The (11-20) surface of MgZnSe2 (R3m) (4.1 Å film) was studied in PBE0@PBE, where its calculated energy gap equals 4.43 eV.
Within DFT (PBEsol), GeSiO4 (Cmmm) is found to have a calculated energy gap of 3.22 eV.
Within PBE+D3(BJ), InGaNAs(112̄0) surface (R3m) (7.4 Å slab) is found to have a calculated energy gap of 0.21 eV.
LiGaGe(112̄0) surface (P6₃mc) (6.3 Å slab) was studied in DFT (LDA), where its calculated energy gap equals 0.00 eV.